Task: estimate the PBE result for BaAl2SnO6 (R32, #155).
Answer: electron effective mass 0.18 m_0